| Formula | Symmetry | Method | Result |
|---|---|---|---|
| monoclinic rubidium manganese protactinium oxide (RbMnPaO$_{5}$) | Cc, No. 9 | r2SCAN+U shifted to the HSE06 gap | long-wavelength index of refraction 2.05; electronic dielectric constant 4.19; n(589 nm) 2.23; double refraction at long wavelengths 0.133; birefringence Δn at 589 nm 0.233; threshold energy for direct absorption of 1 per micrometer 2.32 eV |
| rhombohedral scandium plutonium oxide (ScPuO$_{4}$) | R$\bar{3}$m, No. 166 | r2SCAN shifted to the HSE06 gap | long-wavelength index of refraction 2.38; electronic dielectric constant 5.68; n(589 nm) 2.51; double refraction at long wavelengths 0.252; birefringence Δn at 589 nm 0.270; Abbe number 13 |
| monoclinic Pb$_{3}$S$_{2}$Cl$_{2}$ | C2/m, No. 12 | r2SCAN+rVV10 shifted to the HSE06 gap | long-wavelength index of refraction 2.41; electronic dielectric constant 5.83; n(589 nm) 2.61; double refraction at long wavelengths 0.303; birefringence Δn at 589 nm 0.423; threshold energy for direct absorption of 1 per micrometer 2.74 eV |
| orthorhombic Zr$_{2}$At$_{3}$Cl$_{3}$ | Amm2, No. 38 | r2SCAN shifted to the HSE06 gap + SOC | long-wavelength index of refraction 3.24; electronic dielectric constant 10.5; double refraction at long wavelengths 2.416; birefringence Δn at 589 nm 1.968; threshold energy for direct absorption of 1 per micrometer 0.77 eV; calculated optical absorption onset relative to E$_{g}$ 0.07 eV |
| monoclinic sodium lead manganese bromide (NaPbMnBr$_{5}$) | C2/c, No. 15 | r2SCAN+U+rVV10 shifted to the HSE06 gap | long-wavelength index of refraction 1.92; electronic dielectric constant 3.67; n(589 nm) 1.98; double refraction at long wavelengths 0.020; birefringence Δn at 589 nm 0.022; Abbe number 18 |
| orthorhombic sodium barium copper oxide (NaBa$_{2}$Cu$_{3}$O$_{6}$) | Fmmm, No. 69 | r2SCAN shifted to the HSE06 gap | long-wavelength index of refraction 2.11; electronic dielectric constant 4.46; n(589 nm) 2.36; double refraction at long wavelengths 0.151; birefringence Δn at 589 nm 0.260; threshold energy for direct absorption of 1 per micrometer 2.13 eV |
| CsTmCdTe3 | Cmcm | r2SCAN+rVV10 shifted to the HSE06 gap | long-wavelength index of refraction 2.53; electronic dielectric constant 6.40; n(589 nm) 2.79; double refraction at long wavelengths 0.175; birefringence Δn at 589 nm 0.254; threshold energy for direct absorption of 1 per micrometer 2.37 eV |
| C15H12BrClN2O3 | Cc | r2SCAN+rVV10 shifted to the HSE06 gap | long-wavelength index of refraction 1.88; electronic dielectric constant 3.55; n(589 nm) 1.98; double refraction at long wavelengths 0.520; birefringence Δn at 589 nm 0.656; Abbe number 9.5 |